Compound  Symmetry  System  Functional  Remark  Result
monoclinic SnH$_{5}$C$_{2}$PO$_{3}$  Cc  CB electrons  HSE06 + SOC  -  Seebeck coefficient at 900 K (doping 1e+18 per cm³) -664 μV/K; Seebeck coefficient at 900 K (doping 1e+19 per cm³) -466 μV/K; Seebeck coefficient at 900 K (doping 1e+20 per cm³) -268 μV/K; Seebeck coefficient at 900 K (doping 1e+21 per cm³) -79 μV/K
orthorhombic ZrNiSi  Pnma  CB electrons  r²SCAN + SOC  The undoped crystal's own electrons and holes change the coefficient by 10 μV/K or more up to 10²¹ per cm³ at 300 K, up to 10²¹ at 600 K and up to 10²¹ at 900 K, and the second set's often at heavier doping and lower temperature too. Those values hang on the overlap, and on giving electrons and holes the same relaxation time. HSE06 gives these bands no gap  Seebeck coefficient at 900 K (doping 1e+18 per cm³) -57 μV/K; Seebeck coefficient at 900 K (doping 1e+19 per cm³) -57 μV/K; Seebeck coefficient at 900 K (doping 1e+20 per cm³) -60 μV/K; Seebeck coefficient at 900 K (doping 1e+21 per cm³) -81 μV/K
orthorhombic La$_{3}$NS$_{3}$  Pnma  mobile holes (h⁺)  r²SCAN + SOC  -  Seebeck coefficient at 900 K (doping 1e+18 per cm³) 773 μV/K; Seebeck coefficient at 900 K (doping 1e+19 per cm³) 576 μV/K; Seebeck coefficient at 900 K (doping 1e+20 per cm³) 378 μV/K; Seebeck coefficient at 900 K (doping 1e+21 per cm³) 188 μV/K
monoclinic CaHfGeO$_{5}$  C2/c  mobile holes (h⁺)  HSE06 + SOC  -  Seebeck coefficient at 900 K (doping 1e+18 per cm³) 812 μV/K; Seebeck coefficient at 900 K (doping 1e+19 per cm³) 613 μV/K; Seebeck coefficient at 900 K (doping 1e+20 per cm³) 415 μV/K; Seebeck coefficient at 900 K (doping 1e+21 per cm³) 220 μV/K
orthorhombic silicon diarsenide  -  mobile holes (h⁺)  r²SCAN + SOC  The undoped crystal's own electrons and holes change the coefficient by 10 μV/K or more up to 10¹⁸ per cm³ at 900 K, and the second set's often at heavier doping and lower temperature too. Those values hang on the gap, and on giving electrons and holes the same relaxation time. r2SCAN usually makes a gap too narrow. HSE06 gives these bands a gap of 1.50 eV  Seebeck coefficient at 900 K (doping 1e+18 per cm³) 613 μV/K; Seebeck coefficient at 900 K (doping 1e+19 per cm³) 428 μV/K; Seebeck coefficient at 900 K (doping 1e+20 per cm³) 242 μV/K; Seebeck coefficient at 900 K (doping 1e+21 per cm³) 92 μV/K
tetragonal ordered Mg$_{0.5}$Cd$_{0.5}$GeP$_{2}$  I$\bar{4}$  CB electrons  r²SCAN + SOC  -  Seebeck coefficient at 900 K (doping 1e+18 per cm³) -717 μV/K; Seebeck coefficient at 900 K (doping 1e+19 per cm³) -519 μV/K; Seebeck coefficient at 900 K (doping 1e+20 per cm³) -324 μV/K; Seebeck coefficient at 900 K (doping 1e+21 per cm³) -150 μV/K
antifluorite rubidium oxide  -  mobile holes (h⁺)  r²SCAN + SOC  -  Seebeck coefficient at 900 K (doping 1e+18 per cm³) 935 μV/K; Seebeck coefficient at 900 K (doping 1e+19 per cm³) 737 μV/K; Seebeck coefficient at 900 K (doping 1e+20 per cm³) 539 μV/K; Seebeck coefficient at 900 K (doping 1e+21 per cm³) 340 μV/K
K2PdP2  Cmcm  electrons  r²SCAN + SOC  The undoped crystal's own electrons and holes change the coefficient by 10 μV/K or more up to 10¹⁹ per cm³ at 900 K, and the second set's often at heavier doping and lower temperature too. Those values hang on the gap, and on giving electrons and holes the same relaxation time. r2SCAN usually makes a gap too narrow. HSE06 gives these bands a gap of 1.77 eV  Seebeck coefficient at 900 K (doping 1e+18 per cm³) -57 μV/K; Seebeck coefficient at 900 K (doping 1e+19 per cm³) -580 μV/K; Seebeck coefficient at 900 K (doping 1e+20 per cm³) -412 μV/K; Seebeck coefficient at 900 K (doping 1e+21 per cm³) -216 μV/K
LaAgF4  P4/mmm  holes  r²SCAN + SOC  The holes are so heavy that they may hop rather than move in bands, which the calculation assumes  Seebeck coefficient at 900 K (doping 1e+18 per cm³) 883 μV/K; Seebeck coefficient at 900 K (doping 1e+19 per cm³) 685 μV/K; Seebeck coefficient at 900 K (doping 1e+20 per cm³) 486 μV/K; Seebeck coefficient at 900 K (doping 1e+21 per cm³) 287 μV/K
cubic copper(I) tetracyanoborate  P$\bar{4}$3m  mobile holes (h⁺)  HSE06 + SOC  The holes are so heavy that they may hop rather than move in bands, which the calculation assumes  Seebeck coefficient at 900 K (doping 1e+18 per cm³) 889 μV/K; Seebeck coefficient at 900 K (doping 1e+19 per cm³) 690 μV/K; Seebeck coefficient at 900 K (doping 1e+20 per cm³) 492 μV/K; Seebeck coefficient at 900 K (doping 1e+21 per cm³) 293 μV/K
WSe2  P63mc  electrons  HSE06 + SOC  -  Seebeck coefficient at 900 K (doping 1e+18 per cm³) -728 μV/K; Seebeck coefficient at 900 K (doping 1e+19 per cm³) -531 μV/K; Seebeck coefficient at 900 K (doping 1e+20 per cm³) -336 μV/K; Seebeck coefficient at 900 K (doping 1e+21 per cm³) -165 μV/K
beta-Li3TaO4  C2/c  electrons  HSE06 + SOC  -  Seebeck coefficient at 900 K (doping 1e+18 per cm³) -801 μV/K; Seebeck coefficient at 900 K (doping 1e+19 per cm³) -602 μV/K; Seebeck coefficient at 900 K (doping 1e+20 per cm³) -405 μV/K; Seebeck coefficient at 900 K (doping 1e+21 per cm³) -213 μV/K
baddeleyite (zirconia)  -  CB electrons  HSE06 + SOC  -  Seebeck coefficient at 900 K (doping 1e+18 per cm³) -748 μV/K; Seebeck coefficient at 900 K (doping 1e+19 per cm³) -550 μV/K; Seebeck coefficient at 900 K (doping 1e+20 per cm³) -353 μV/K; Seebeck coefficient at 900 K (doping 1e+21 per cm³) -169 μV/K
Ca3Si3O8(OH)2  P-1  holes  r²SCAN + SOC  The holes are so heavy that they may hop rather than move in bands, which the calculation assumes  Seebeck coefficient at 900 K (doping 1e+18 per cm³) 771 μV/K; Seebeck coefficient at 900 K (doping 1e+19 per cm³) 573 μV/K; Seebeck coefficient at 900 K (doping 1e+20 per cm³) 375 μV/K; Seebeck coefficient at 900 K (doping 1e+21 per cm³) 179 μV/K
Nb2NiRuSn2  I-42d  holes  HSE06 + SOC  -  Seebeck coefficient at 900 K (doping 1e+18 per cm³) -45 μV/K; Seebeck coefficient at 900 K (doping 1e+19 per cm³) 321 μV/K; Seebeck coefficient at 900 K (doping 1e+20 per cm³) 357 μV/K; Seebeck coefficient at 900 K (doping 1e+21 per cm³) 200 μV/K
monoclinic Ba$_{3}$In$_{2}$P$_{4}$  C2/c  CB electrons  r²SCAN + SOC  -  Seebeck coefficient at 900 K (doping 1e+18 per cm³) -737 μV/K; Seebeck coefficient at 900 K (doping 1e+19 per cm³) -539 μV/K; Seebeck coefficient at 900 K (doping 1e+20 per cm³) -342 μV/K; Seebeck coefficient at 900 K (doping 1e+21 per cm³) -152 μV/K
triclinic Sr$_{3}$Ga$_{4}$O$_{9}$  P$\bar{1}$  CB electrons  HSE06 + SOC  -  Seebeck coefficient at 900 K (doping 1e+18 per cm³) -514 μV/K; Seebeck coefficient at 900 K (doping 1e+19 per cm³) -318 μV/K; Seebeck coefficient at 900 K (doping 1e+20 per cm³) -141 μV/K
KTlCl4  I41/a  holes  r²SCAN + SOC  The holes are so heavy that they may hop rather than move in bands, which the calculation assumes  Seebeck coefficient at 900 K (doping 1e+18 per cm³) 856 μV/K; Seebeck coefficient at 900 K (doping 1e+19 per cm³) 657 μV/K; Seebeck coefficient at 900 K (doping 1e+20 per cm³) 459 μV/K; Seebeck coefficient at 900 K (doping 1e+21 per cm³) 261 μV/K
hexagonal SrIn$_{2}$  P6$_{3}$/mmc  mobile holes (h⁺)  r²SCAN + SOC  The undoped crystal's own electrons and holes change the coefficient by 10 μV/K or more up to 10²⁰ per cm³ at 300 K, up to 10²⁰ at 600 K and up to 10²⁰ at 900 K, and the second set's often at heavier doping and lower temperature too. Those values, of which some even have their sign reversed, hang on the overlap, and on giving electrons and holes the same relaxation time. r2SCAN can close a real gap. HSE06 gives these bands no gap  Seebeck coefficient at 900 K (doping 1e+18 per cm³) -58 μV/K; Seebeck coefficient at 900 K (doping 1e+19 per cm³) -57 μV/K; Seebeck coefficient at 900 K (doping 1e+20 per cm³) -46 μV/K; Seebeck coefficient at 900 K (doping 1e+21 per cm³) 43 μV/K
tetragonal Ba$_{3}$TiO$_{5}$  I4/mcm  CB electrons  r²SCAN + SOC  -  Seebeck coefficient at 900 K (doping 1e+18 per cm³) -747 μV/K; Seebeck coefficient at 900 K (doping 1e+19 per cm³) -549 μV/K; Seebeck coefficient at 900 K (doping 1e+20 per cm³) -351 μV/K; Seebeck coefficient at 900 K (doping 1e+21 per cm³) -152 μV/K
monoclinic Zn$_{3}$Te$_{2}$Se  Cc  mobile holes (h⁺)  r²SCAN + SOC  -  Seebeck coefficient at 900 K (doping 1e+18 per cm³) 630 μV/K; Seebeck coefficient at 900 K (doping 1e+19 per cm³) 432 μV/K; Seebeck coefficient at 900 K (doping 1e+20 per cm³) 243 μV/K; Seebeck coefficient at 900 K (doping 1e+21 per cm³) 92 μV/K
orthorhombic magnesium chromate  Cmcm  mobile holes (h⁺)  r²SCAN + SOC  -  Seebeck coefficient at 900 K (doping 1e+18 per cm³) 803 μV/K; Seebeck coefficient at 900 K (doping 1e+19 per cm³) 604 μV/K; Seebeck coefficient at 900 K (doping 1e+20 per cm³) 407 μV/K; Seebeck coefficient at 900 K (doping 1e+21 per cm³) 218 μV/K
monoclinic Ca$_{2}$Si$_{5}$N$_{8}$  Cc  CB electrons  r²SCAN + SOC  -  Seebeck coefficient at 900 K (doping 1e+18 per cm³) -568 μV/K; Seebeck coefficient at 900 K (doping 1e+19 per cm³) -371 μV/K; Seebeck coefficient at 900 K (doping 1e+20 per cm³) -185 μV/K; Seebeck coefficient at 900 K (doping 1e+21 per cm³) -53 μV/K
monoclinic SrTiV$_{2}$O$_{8}$  C2/m  mobile holes (h⁺)  HSE06 + SOC  -  Seebeck coefficient at 900 K (doping 1e+18 per cm³) 768 μV/K; Seebeck coefficient at 900 K (doping 1e+19 per cm³) 570 μV/K; Seebeck coefficient at 900 K (doping 1e+20 per cm³) 373 μV/K; Seebeck coefficient at 900 K (doping 1e+21 per cm³) 183 μV/K
Ba3ScTe5  P63/mcm  electrons  HSE06 + SOC  -  Seebeck coefficient at 900 K (doping 1e+18 per cm³) 3 μV/K; Seebeck coefficient at 900 K (doping 1e+19 per cm³) 3 μV/K; Seebeck coefficient at 900 K (doping 1e+20 per cm³) 4 μV/K; Seebeck coefficient at 900 K (doping 1e+21 per cm³) 13 μV/K
Zn2GeSiN4  I-4  holes  HSE06 + SOC  -  Seebeck coefficient at 900 K (doping 1e+18 per cm³) 864 μV/K; Seebeck coefficient at 900 K (doping 1e+19 per cm³) 666 μV/K; Seebeck coefficient at 900 K (doping 1e+20 per cm³) 468 μV/K; Seebeck coefficient at 900 K (doping 1e+21 per cm³) 270 μV/K
monoclinic BiAsTe$_{3}$  P2$_{1}$/m  mobile holes (h⁺)  r²SCAN + SOC  The undoped crystal's own electrons and holes change the coefficient by 10 μV/K or more up to 10¹⁸ per cm³ at 300 K, up to 10²⁰ at 600 K and up to 10²⁰ at 900 K, and the second set's often at heavier doping and lower temperature too. Those values, of which some even have their sign reversed, hang on the gap, and on giving electrons and holes the same relaxation time. r2SCAN usually makes a gap too narrow. HSE06 gives these bands a gap of 0.40 eV  Seebeck coefficient at 900 K (doping 1e+18 per cm³) -62 μV/K; Seebeck coefficient at 900 K (doping 1e+19 per cm³) -40 μV/K; Seebeck coefficient at 900 K (doping 1e+20 per cm³) 149 μV/K; Seebeck coefficient at 900 K (doping 1e+21 per cm³) 137 μV/K
monoclinic Bi$_{2}$ZnO$_{4}$  C2/m  CB electrons  r²SCAN + SOC  -  Seebeck coefficient at 900 K (doping 1e+18 per cm³) -630 μV/K; Seebeck coefficient at 900 K (doping 1e+19 per cm³) -432 μV/K; Seebeck coefficient at 900 K (doping 1e+20 per cm³) -238 μV/K; Seebeck coefficient at 900 K (doping 1e+21 per cm³) -76 μV/K
orthorhombic P$_{4}$ON$_{6}$  Pnnm  mobile holes (h⁺)  HSE06 + SOC  -  Seebeck coefficient at 900 K (doping 1e+18 per cm³) 852 μV/K; Seebeck coefficient at 900 K (doping 1e+19 per cm³) 653 μV/K; Seebeck coefficient at 900 K (doping 1e+20 per cm³) 455 μV/K; Seebeck coefficient at 900 K (doping 1e+21 per cm³) 256 μV/K
rhombohedral CdGa$_{4}$As$_{4}$Se  R3m  CB electrons  HSE06 + SOC  -  Seebeck coefficient at 900 K (doping 1e+18 per cm³) -304 μV/K; Seebeck coefficient at 900 K (doping 1e+19 per cm³) -143 μV/K
orthorhombic Cs$_{2}$PbO$_{3}$  Cmcm  CB electrons  r²SCAN + SOC  -  Seebeck coefficient at 900 K (doping 1e+18 per cm³) -564 μV/K; Seebeck coefficient at 900 K (doping 1e+19 per cm³) -367 μV/K; Seebeck coefficient at 900 K (doping 1e+20 per cm³) -184 μV/K; Seebeck coefficient at 900 K (doping 1e+21 per cm³) -64 μV/K
cubic TaPtAl  F$\bar{4}$3m  CB electrons  r²SCAN + SOC  The undoped crystal's own electrons and holes change the coefficient by 10 μV/K or more up to 10¹⁹ per cm³ at 900 K, and the second set's often at heavier doping and lower temperature too. Those values hang on the gap, and on giving electrons and holes the same relaxation time. HSE06 gives these bands a gap of 1.12 eV  Seebeck coefficient at 900 K (doping 1e+18 per cm³) -210 μV/K; Seebeck coefficient at 900 K (doping 1e+19 per cm³) -357 μV/K; Seebeck coefficient at 900 K (doping 1e+20 per cm³) -193 μV/K; Seebeck coefficient at 900 K (doping 1e+21 per cm³) -72 μV/K